Calculated properties

DFT-r2SCAN predicts that the Mo interstitial (Mo<sub>i</sub>) in Si<sub>2</sub>CN<sub>4</sub> in Aea2 has a Q<sub>Bader</sub>(Mo), q = -3 of 1.55 e and a Q<sub>Bader</sub>(Mo), q = -4 of 1.42 e.